compound	space group	theory	remark	lowest plasmon energy for the most conductive or the average polarisation [eV]
cubic ZrNi4Zn	F-43m, No. 216	r2SCAN, for the best-conducting or the mean polarisation	above a zero of ε1 at 0.30 eV that is too damped to count	14.90